[DFT (PBEsol)] zinc at the coherent interface between Ir(111) and Ru(0001), areal solute density 1/0.77 nm⁻², commensurate 1:1 surface cells, θ = 0°, ε(Ru) = 0.5%, 0.5% (remark: not checked against measurements; an idealized interface, with no sites tried inside the Ru): segregation energy from a substitutional site in bulk Ir (negative if bound) (most stable site) = -0.01 eV
[RPBE] cobalt at the coincidence-lattice interface of iridium (111) with the oxygen-terminated (0001) face of α-quartz SiO2, solute coverage 1 atom per 0.83 nm², 13:4 coincidence cell, 13.9° rotation, SiO2 strained -0.4% and -0.4% (remark: not checked against measurements; an idealized interface, with no sites tried inside the SiO2; the partner has distorted): segregation energy from a substitutional site in bulk Ir (negative if bound) (most stable site) = -0.23 eV
[r2SCAN meta-GGA] Pd solute at the Σ5(310)[001] STGB in fcc Ir, 1 solute atom per 0.94 nm² (remark: this method missed its lab check): segregation energy from a substitutional site in bulk Ir (negative if bound) (most stable site) = -0.62 eV
[r2SCAN meta-GGA] Sn at the Ir/β-Si3N4 coincidence phase boundary, (111) plane of Ir against (0001) plane of β-Si3N4, substitutional at the Ir site under greatest compression, 1.60 nm² per solute, 25:3 supercell matching, rotation 30°, in-plane strain in Si3N4 of 3.2% and 3.2% (remark: not checked against measurements; an idealized interface, with no sites tried inside the Si3N4): segregation energy from a substitutional site in bulk Ir (negative if bound) = 0.83 eV